Computed values

lithium osmium beryllium silicide (LiOs2Be7Si2) [P3m1]
functional: DFT (r2SCAN)
resistivity at 300 K of a square wire 8 nm wide in r2SCAN: 62.3 μΩ cm

potassium copper selenide (KCu10Se2) [P4/mmm]
functional: phonons alone in r²SCAN, at 300 K
mean free path of electrons at 300 K in r2SCAN: 12.8 nm

thallium nickel sulfide (TlNi2S3) [P-3m1]
functional: r²SCAN+rVV10
magnetic moment: 0.00 μB per atom

scandium aluminum oxide (ScAl3O6) [C222]
functional: DFT (r2SCAN)
formation energy: -3.22 eV per atom